Calculations on a sheet of AsSbSeTe2 with WC yield a heat of formation of -0.09 eV atom⁻¹.
With EAM (force field), we obtain for TiCu (P-6m2) (-0.8% biaxial strain in the (0001) plane) (remark: doubtful: it relaxed to a cell whose proportions differ from the given one's by over 8%; without LO-TO splitting) a maximum zone-center phonon frequency (no LO-TO splitting) of 283 cm^-1.
Calculations on InBN₂ (Cm) (+3% uniaxial strain along [010]) with LDA yield a volume of 11.3 A^3/atom.
Calculations on AlBN2 (P-6m2) with PBE+D3(BJ) yield an average high-frequency dielectric constant of 4.445.